Q: What does a collision-limit estimate on CCSD(T)//PBE0-D3(BJ) give for the gas-phase reaction Si(NHMe)(NMe2)3 → Si(NMe2)3 + NHMe (remark: not checked against measurements)?
A: The upper bound on log10(k∞/s⁻¹) at 200 °C is -28.0, the upper bound on log10(k∞/s⁻¹) at 300 °C is -19.6 and the upper bound on log10(k∞/s⁻¹) at 400 °C is -13.8.